First-principles data

r2SCAN+rVV10 gives the reaction O-H* + AlH3(NMe3) → O-AlH2(NMe3)* + H2 (first ligand exchange) on α-cristobalite SiO2(101) with a single-silanol surface concentration of 4.9 × 10¹⁴ cm⁻² (in-plane supercell area of 1.63 nm²) a zero-point correction to the activation barrier (from the adsorbed state) of 0.01 eV, a zero-point correction to the transition-state energy (relative to the separated reactants) of 0.06 eV, a zero-point correction to the adsorption energy before reaction of 0.05 eV and a zero-point correction to the reaction energy (from the separated reactants to the separated products) of -0.12 eV.